Computed values

r²SCAN gives Rb₂Ti₂O₅ (C2/m, No. 12) a density of 3.85 g/cm³, an energy above competing phases of -12 meV/atom and a cohesive energy of 5.69 eV/atom. r²SCAN gives Mn₃InC (Pm3̄m, No. 221) a density of 7.10 g/cm³, a cohesive energy of 4.05 eV/atom and a states at Fermi level of 0.467 per eV per atom.